Simulation summary

PBEsol run on CaSrTi2O6 in I-42m, at 4 GPa finished: a = 5.369 Å, c-axis lattice parameter = 7.775 Å, density = 4.733 g cm⁻³, nearest-neighbor distance averaged over all atoms = 2.045 Å, ⟨d⟩ from the Ca site to its 12 NNs = 2.712 Å
MACE-MPA-0 (machine-learned potential) run on Ga2AlPSe3 in Cm finished: atomic volume = 24 Å^3/atom